Task: estimate the r²SCAN result for a defect pair of a carbon-site vacancy and nitrogen substituting for carbon in 4H-carborundum (P63mc, No. 186) (on the hexagonal site of C and the quasi-cubic site of C, net spin 1 μB at charge 0 and 0 μB at charge -1) (remark: such values missed their lab check).
Answer: photoluminescence linewidth at 0 K for recombination of a valence-band hole with the defect in charge state -1 0.37 eV